Simulation summary

Compound	Space group	Theory	Remark	Result
Li3YIn4	Im-3m, cubic	r2SCAN+rVV10	-	shear modulus 29 GPa; Young's modulus 72 GPa
D019 Fe3Ge	-	r2SCAN+DMFT at 600 K with a fixed double counting, paramagnetic, with an assumed rate for phonons	-	resistivity at 600 K by DMFT 107 μΩ cm; Seebeck coefficient at 600 K by DMFT 0.1 μV/K
Ti3Co4Cu	R-3m, rhombohedral	revTPSS	the magnetic order is undecided	magnetic moment 0.00 μB per atom
perovskite CaZrS3	-	Meep, on r2SCAN with the gap of HSE06	-	efficiency of a flat lens's zone at 365 nm 11.4 %